Calculated properties

BaGeP2 (space group I-42d) (at 600 K) was studied in r2SCAN+rVV10, where its frequency at which the normalised accumulated lattice thermal conductivity for 100 nm crystallites reaches 50% equals 47 cm^-1 and its frequency at which the normalised accumulated lattice thermal conductivity for 100 nm crystallites reaches 90% equals 145 cm^-1.
Within r2SCAN + spin-orbit coupling, La2AuP2O (space group C2/m) (remark: The undoped crystal's own electrons and holes change the coefficient by 10 μV/K or more up to 10¹⁹ per cm³ at 300 K, up to 10²⁰ at 600 K and up to 10²⁰ at 900 K, and the second set's often at heavier doping and lower temperature too. Those values, of which some even have their sign reversed, hang on the gap, and on giving electrons and holes the same relaxation time. r2SCAN usually makes a gap too narrow. HSE06 gives these bands a gap of 0.18 eV) is found to have an intrinsic Seebeck coefficient at room temperature with DOS scattering of 12 μV K⁻¹, an intrinsic Seebeck coefficient at 600 K with DOS scattering of 52 μV K⁻¹ and an intrinsic Seebeck coefficient at 900 K with DOS scattering of 69 μV K⁻¹.